DFT results

Formula & Space group & System & Functional & Calculated bandgap [eV] \\
\hline
W-Mo compound W3Mo2 & C2/m & +1.5% [001]/[010] shear strain & DFT-PBEsol & 0.00 \\